BaMg2Si2 (I4/mmm, #139) | WC (remark: doubtful: it includes the strain energy of another functional's geometry) | ΔEf: -0.38 eV/atom
Pt6AuSb (Fm-3m, #225) | SCAN+rVV10 | ΔEf: -0.06 eV/atom
Y2AgGa (P4/mmm, #123) | MS2 | ΔEf: -0.51 eV/atom
Zr6Nb (R-3, #148) | MACE-MPA-0 (machine-learned potential) | ΔEf: 0.06 eV/atom
SrInGaSnO6 (R3, #146) | DFT-r2SCAN | ΔEf: -2.14 eV/atom
Y2NS (P63/mmc) | DFT (LDA) | ΔEf: -2.18 eV/atom
AgCu7 (Fm-3m, #225) | PET-OMat-S (machine-learned potential) | ΔEf: 0.06 eV/atom
AuLi2Zn (F-43m) | DFT-HSE06 | ΔEf: -0.42 eV/atom
CaY2O4 (Cmcm, #63) | DFT-r2SCAN | ΔEf: -3.62 eV/atom
RbAgS (P-6m2) | MS0 | ΔEf: -0.69 eV/atom
NbZn2 (I4/mmm) | TM (remark: doubtful: the cell isn't fully relaxed) | ΔEf: -0.13 eV/atom
YPtGe (P63mc) | DFT (LDA) | ΔEf: -1.13 eV/atom
MgInCu3Ag (R3m, #160) | optB86b-vdW (remark: doubtful: it includes the strain energy of another functional's geometry) | ΔEf: -0.06 eV/atom
Na2Sb2STe2Se (P1, #1) | r2SCAN+SOC | ΔEf: -0.63 eV/atom
GaSc2In2N5 (C2/m, #12) | PET-OMAD-S (machine-learned potential) | ΔEf: -0.76 eV/atom
ScAuS2 (R3m, #160) | DFT-r2SCAN | ΔEf: -1.27 eV/atom
KRhSe2 (R-3m, #166) | DFT-PBEsol | ΔEf: -0.73 eV/atom
LiNbCu4 (F-43m, #216) | r2SCAN-L | ΔEf: 0.13 eV/atom
Ti2NbAl9 (Fmmm, #69) | DFT (LDA) (remark: doubtful: it includes the strain energy of another functional's geometry) | ΔEf: -0.43 eV/atom
AuGeP (R3m, #160) | PET-OMat-S (machine-learned potential) | ΔEf: 0.21 eV/atom
VZrCN (R3m, #160) | PET-OMat-S (machine-learned potential) | ΔEf: -1.00 eV/atom
Ba2Cu3Se5 (Cmmm, #65) | DFT-HSE06 | ΔEf: -0.94 eV/atom
Sr4Cd4SiGe3 (I4mm, #107) | DFT-PBEsol | ΔEf: -0.46 eV/atom
RbAlBr6 (P1, #1) | DFT (LDA) (remark: doubtful: it includes the strain energy of another functional's geometry) | ΔEf: -1.32 eV/atom
thallium(I) orthovanadate (Imm2, #44) | DFT-r2SCAN | ΔEf: -1.68 eV/atom
TaCoNiCu (Pmmm, #47) | DFT-HSE06 (remark: doubtful: a missing or small moment may come from starting with too little spin, or none) | ΔEf: 0.18 eV/atom
MgVI3Br (C2/m) | rVV10 | ΔEf: -1.18 eV/atom
Na4BrCl3 (Pm-3m, #221) | DFT (LDA) | ΔEf: -1.93 eV/atom
VPd6In (P4/mmm) | SCAN (remark: doubtful: it includes the strain energy of another functional's geometry) | ΔEf: -0.41 eV/atom
Ta2Nb2AsSb3 (Pmm2, #25) | r2SCAN+D3(BJ)-ATM+SOC (remark: doubtful: it includes the strain energy of another functional's geometry) | ΔEf: -0.25 eV/atom
Ca3Au2 (P-3m1, #164) | DFT-r2SCAN | ΔEf: -0.69 eV/atom
Nb2S5 (P21/m) | r2SCAN+D3(BJ) | ΔEf: -0.94 eV/atom